Computed values

At the M06-SX level, TaSb (P2$_1$3, no. 198) shows a D(E) averaged from about 0.2 eV below to about 0.2 eV above E$_F$ of 0.367 states/eV per atom.
According to PBEsol, RuCu$_3$Al$_5$ (I$\bar{4}$m2, no. 119) (+2.4% [100] uniaxial strain) has a D(E) averaged from about 0.2 eV below to about 0.2 eV above E$_F$ of 0.485 states/eV per atom, an E(ε) − E(0) of 3.501 meV per atom and a tension-positive uniaxial stress of 3.168 GPa.
According to v2-sregTM, dizirconium silicide (I4/mcm, no. 140) (-1.2% [110] uniaxial strain) has a D(E) averaged from about 0.2 eV below to about 0.2 eV above E$_F$ of 0.529 states/eV per atom.
According to HSE06, AlB2-type plutonium diboride (P6/mmm, no. 191) (+1% [0001] uniaxial strain) (remark: not the ground state) has a D(E) averaged from about 0.2 eV below to about 0.2 eV above E$_F$ of 0.463 states/eV per atom, a spin polarization around the Fermi energy of 22.31 % and a max. atomic spin moment m$_s$ of 4.348 Bohr magnetons.
At the PBEsol level, Ta$_7$V (Pmmm, no. 47) shows a D(E) averaged from about 0.2 eV below to about 0.2 eV above E$_F$ of 1.404 states/eV per atom.
According to OFR2, La4PtNi2Pd (Pmm2) has a D(E) averaged from about 0.2 eV below to about 0.2 eV above E$_F$ of 0.824 states/eV per atom.
According to HSE06, Sb$_4$SSe$_5$ (C2/m, no. 12) (biaxial ε$_∥$ = -3.6%, (001) plane) has a D(E) averaged from about 0.2 eV below to about 0.2 eV above E$_F$ of 0.130 states/eV per atom.
According to rSCAN, Sr$_2$Pd$_4$As$_3$Pb (P$\bar{4}$m2, no. 115) has a D(E) averaged from about 0.2 eV below to about 0.2 eV above E$_F$ of 0.545 states/eV per atom.